First-principles data

When the gas-phase protolysis Ru(acac)2(CO)2 + HCl → Ru(acac)Cl(CO)2 + Hacac (Hacac: acetylacetone (enol), acac: acetylacetonate) is calculated with PW6B95-D3(BJ)//ωB97X-D3(BJ) (ωB97X-V for some structures) (remark: the same calculation in ωB97M-V missed its lab check on activation energies), the enthalpy barrier at 298 K with respect to the free reactants on the singlet potential energy surface is 67.0 kJ/mol.
When the gas-phase insertion Ti(CH3)Cl3 + SiF2 → Ti(SiF2CH3)Cl3 is calculated with ωB97M-V//ωB97X-D3(BJ) (remark: this method missed its lab check on activation energies), the enthalpy barrier at 298 K with respect to the free reactants on the singlet potential energy surface is 11.6 kJ/mol.
When the isolated-molecule (gas-phase) reaction Al(CH3CH(CH3)O)(CH3)(OH) + H2O → Al(CH3CH(CH3)O)(OH)2 + CH4 is calculated with ωB97M-V//ωB97X-D3(BJ) (remark: this method missed its lab check on activation energies), the enthalpy barrier at 298 K with respect to the free reactants on the singlet potential energy surface is -3.1 kJ/mol.
We ran PBE0-D3(BJ)//ωB97X-D3(BJ) on the gas-phase protolysis Ta(CH3)3Cl2 + PH3 → Ta(CH3)3(PH2)Cl + HCl (remark: the same calculation in ωB97M-V missed its lab check on activation energies; the saddle lies below the separated products) and found that its enthalpy barrier at 298 K with respect to the free reactants on the singlet potential energy surface is 121.6 kJ/mol.
When the gas-phase abstraction Mo(PhEt)2 + CH3 → Mo(cyclo[C(CHCH3)CHCHCHCHCH])(PhEt) + CH4 (PhEt: ethylbenzene) is calculated with ωB97M-V//ωB97X-D3(BJ) (remark: this method missed its lab check on activation energies), the ΔH‡(298 K) relative to separated reactants on the doublet surface is 42.2 kJ/mol.
We ran PBE0-D3(BJ)//ωB97X-D3(BJ) on the silylation Ni(acac)2 + SiH2Cl2 → Ni(SiHCl2)(acac) + acacH in the gas phase (Hacac: acetylacetone (enol), acac: acetylacetonate) (remark: not checked against measurements; the saddle lies below the separated products; a ground state's spin is unsure) and found that its enthalpy barrier at 298 K with respect to the free reactants on the singlet potential energy surface is 123.6 kJ/mol.
We ran ωB97M-V//ωB97X-D3(BJ) on the gas-phase ligand exchange WBr5 + SiH2I2 → WBr4I + SiH2BrI (remark: not checked against measurements; strong spin-orbit coupling is left out) and found that its ΔH‡(298 K) relative to separated reactants on the doublet surface is 58.5 kJ/mol.
We ran r2SCAN-D4//ωB97X-D3(BJ) on SiH2Cl2 + HBr → SiHBrCl2 + H2 (gas-phase protonolysis) (remark: the same calculation in ωB97M-V missed its lab check on activation energies) and found that its enthalpy barrier at 298 K with respect to the free reactants on the singlet potential energy surface is 127.6 kJ/mol.